Simulation summary

GGA-PBEsol gives polar orthorhombic (Pca21) Hf0.5Zr0.5O2 with N on 1.56% of the anion sites and F on 1.56% of the anion sites (stress-free, one quasi-random Hf16Zr16O62NF cell, single domain, axis 1 the long one and 3 along the polarization as counted from fluorite) (remark: not checked against measurements) a stiffness tensor element c44 of 85 GPa, a stiffness tensor element c55 of 87 GPa and a stiffness tensor element c66 of 125 GPa.
rev-vdW-DF2 gives P_S–V_S complex with both defects in the same S plane of free-standing monolayer 2H-WS2 (remark: such values missed their lab check) a charge-state transition level (+1/0) referenced to the VBM of -0.29 eV, a charge-state transition level (+1/0) under the CBM of 2.15 eV, a CTL (+1/0) w.r.t. vacuum of -6.22 eV, a charge-state transition level (0/−1) referenced to the VBM of 0.56 eV, a charge-state transition level (0/−1) under the CBM of 1.30 eV and a CTL (0/-1) w.r.t. vacuum of -5.37 eV.